Simulation summary

r2SCAN meta-GGA gives the SrSO4 (100) surface (#63) a surface formation energy of 0.34 J/m2.

r2SCAN meta-GGA gives the MgNb2O6 (0001) surface (#147) (remark: may be polar) a surface formation energy of 1.85 J/m2.

r2SCAN+U gives the (11-1) surface of Be2NiMnAl2O8 (P21/c) a surface formation energy of 1.69 J/m2.

r2SCAN+rVV10 gives the PtTlSb (210) surface (#216) a surface formation energy of 0.57 J/m2.